DFT results

When Hf6W6BiSb3 in R3 is calculated with AM05 (remark: doubtful: it includes the strain energy of another functional's geometry), the ΔH_mix relative to Hf3W3Sb2 (R32) and Hf3W3Bi2 (R32) is 0.179 meV/atom.